Calculations on the reaction Ru(chd)(CO)* → Ru(CO)* + chd* on Ru(10-11) (chd: 1,3-cyclohexadiene) with rev-vdW-DF2 (remark: close to its periodic image, so may depend on the cell's size; the barrier may be too low, as DFT didn't follow the whole path; DFT didn't follow the whole path) yield a TS Ru···C distance (bond cleavage) of 3.44 angstrom, an absolute value of the transition-state imaginary frequency, frozen slab of 45 cm-1, a transition-state net Bader charge of the adsorbate of -0.75 e and an E<sub>ZPE</sub>(TS) − E<sub>ZPE</sub>(IS) of -0.04 eV.